DFT results

Mo_5 on the α-cristobalite SiO2(101) surface, surface F concentration 4.9 nm⁻² (lowest form found, unreacted with the surface) was studied in r2SCAN+rVV10 (remark: this method missed its lab check; rests on an intact structure that is metastable against reacting with the surface), where its energy released per atom when isolated adatoms aggregate into the cluster (positive if exothermic) equals 2.49 eV, its dissociation energy for loss of one atom as an isolated adatom equals 3.62 eV, its per-atom energy with the bulk metal as zero equals 3.29 eV, its cluster binding energy per atom with respect to atoms in vacuum (> 0 if bound) equals 2.70 eV and its fragmentation energy into adsorbed clusters of 3 and 2 atoms equals 4.89 eV.